TiSSe, sheet, biaxial strain ε∥ = +3%
functional: LDA
remark: doubtful
electronic DOS in a window of about ±0.2 eV centered on the Fermi energy: 0.208 states/eV per atom

Cd2As2O7 (Fd-3m)
functional: MACE-MPA-0 (machine-learned potential)
longitudinal acoustic velocity (polycrystalline average): 6.727 km s⁻¹
isotropic aggregate VS: 3.670 km s⁻¹
ΘD (elastic): 544.4 K